[PBEsol, harmonic] Ba2Be3O5 (P321): PBEsol frequency of the lowest zone-center optical mode (imaginary given as negative) = 86 cm⁻¹, PBEsol wavenumber of the highest mode at q = 0 with no LO-TO correction = 965 cm⁻¹, lowest cell-doubling zone-boundary phonon frequency from PBEsol (imaginary frequencies given as negative) = 50 cm⁻¹, largest imaginary phonon frequency from PBEsol (shown as negative, 0 if none) = 0 cm⁻¹, maximum lattice vibrational frequency at the PBEsol level = 1040 cm⁻¹, PBEsol mean phonon frequency ⟨ω⟩ = 438 cm⁻¹
[PBEsol, harmonic] CaCdZn (P-6m2, No. 187): PBEsol frequency of the lowest zone-center optical mode (imaginary given as negative) = 92 cm⁻¹, PBEsol wavenumber of the highest mode at q = 0 with no LO-TO correction = 158 cm⁻¹, lowest cell-doubling zone-boundary phonon frequency from PBEsol (imaginary frequencies given as negative) = -41 cm⁻¹, largest imaginary phonon frequency from PBEsol (shown as negative, 0 if none) = -41 cm⁻¹, maximum lattice vibrational frequency at the PBEsol level = 211 cm⁻¹
[PBEsol, harmonic] Sr2HfZrO6 (Fm-3m, No. 225): PBEsol frequency of the lowest zone-center optical mode (imaginary given as negative) = -179 cm⁻¹, PBEsol wavenumber of the highest mode at q = 0 with no LO-TO correction = 858 cm⁻¹, lowest cell-doubling zone-boundary phonon frequency from PBEsol (imaginary frequencies given as negative) = -167 cm⁻¹, largest imaginary phonon frequency from PBEsol (shown as negative, 0 if none) = -179 cm⁻¹, maximum lattice vibrational frequency at the PBEsol level = 858 cm⁻¹
[PBEsol, harmonic] SrOsSi (P4/nmm, No. 129): PBEsol frequency of the lowest zone-center optical mode (imaginary given as negative) = 103 cm⁻¹, PBEsol wavenumber of the highest mode at q = 0 with no LO-TO correction = 377 cm⁻¹, lowest cell-doubling zone-boundary phonon frequency from PBEsol (imaginary frequencies given as negative) = 25 cm⁻¹, largest imaginary phonon frequency from PBEsol (shown as negative, 0 if none) = 0 cm⁻¹, maximum lattice vibrational frequency at the PBEsol level = 404 cm⁻¹, PBEsol mean phonon frequency ⟨ω⟩ = 191 cm⁻¹
[PBEsol, harmonic] KMgAlP2 (I-4m2, No. 119), element: K: PBEsol frequency of the lowest zone-center optical mode (imaginary given as negative) = 71 cm⁻¹, PBEsol wavenumber of the highest mode at q = 0 with no LO-TO correction = 412 cm⁻¹, lowest cell-doubling zone-boundary phonon frequency from PBEsol (imaginary frequencies given as negative) = 31 cm⁻¹, largest imaginary phonon frequency from PBEsol (shown as negative, 0 if none) = 0 cm⁻¹, maximum lattice vibrational frequency at the PBEsol level = 429 cm⁻¹, PBEsol mean phonon frequency ⟨ω⟩ = 222 cm⁻¹
[PBEsol, harmonic] Li2Mg(CO3)2 (P-1, No. 2): PBEsol frequency of the lowest zone-center optical mode (imaginary given as negative) = 129 cm⁻¹, PBEsol wavenumber of the highest mode at q = 0 with no LO-TO correction = 1477 cm⁻¹, lowest cell-doubling zone-boundary phonon frequency from PBEsol (imaginary frequencies given as negative) = 57 cm⁻¹, largest imaginary phonon frequency from PBEsol (shown as negative, 0 if none) = 0 cm⁻¹, maximum lattice vibrational frequency at the PBEsol level = 1617 cm⁻¹, PBEsol mean phonon frequency ⟨ω⟩ = 563 cm⁻¹
[PBEsol, harmonic] Li3Si (P63/mmc): PBEsol frequency of the lowest zone-center optical mode (imaginary given as negative) = 84 cm⁻¹, PBEsol wavenumber of the highest mode at q = 0 with no LO-TO correction = 439 cm⁻¹, lowest cell-doubling zone-boundary phonon frequency from PBEsol (imaginary frequencies given as negative) = -112 cm⁻¹, largest imaginary phonon frequency from PBEsol (shown as negative, 0 if none) = -112 cm⁻¹, maximum lattice vibrational frequency at the PBEsol level = 456 cm⁻¹
[PBEsol, harmonic] LuBi(BO3)2 (R-3): PBEsol frequency of the lowest zone-center optical mode (imaginary given as negative) = 87 cm⁻¹, PBEsol wavenumber of the highest mode at q = 0 with no LO-TO correction = 1229 cm⁻¹, lowest cell-doubling zone-boundary phonon frequency from PBEsol (imaginary frequencies given as negative) = 3 cm⁻¹, largest imaginary phonon frequency from PBEsol (shown as negative, 0 if none) = 0 cm⁻¹, maximum lattice vibrational frequency at the PBEsol level = 1327 cm⁻¹, PBEsol mean phonon frequency ⟨ω⟩ = 469 cm⁻¹